## Co(acac)2 adsorbed on bare Cu(111), coverage 0.67 per nm², intact
r2SCAN+rVV10 results
net Bader charge of the adsorbate: -0.22 e
change in surface work function due to the adsorbate: -1.23 eV
absolute Hirshfeld spin moment of the adsorbate: 0.60 μ_B

## hydroxylated α-Al2O3(0001), with 15.3 bridging OH per nm², Zn atom (in C2H5Zn; bonded to C, and to 3 O of the surface) of the adsorbed product of the step O-H* + ZnEt2 → O-ZnEt* + C2H6, coverage 0.73 per nm²
r2SCAN ΔSCF on r2SCAN+rVV10 geometries results
remark: not checked against measurements; the product may have lower forms
core-level Zn 2p3/2 binding-energy shift (relative to Zn bonded to 2 C in gaseous ZnEt2): -2.79 eV
initial-state part of the Zn 2p3/2 shift (relative to Zn bonded to 2 C in gaseous ZnEt2): -2.05 eV
final-state (screening) part of the Zn 2p3/2 shift (relative to Zn bonded to 2 C in gaseous ZnEt2): -0.74 eV